Simulation summary

r2SCAN+rVV10 gives Mg2MoWSe8 (C2) (remark: doubtful: the cell and its end members may not have kept one structure) an energy of mixing from MgWSe4 and MgMoSe4 in the C2/c structure of -0.116 meV/atom.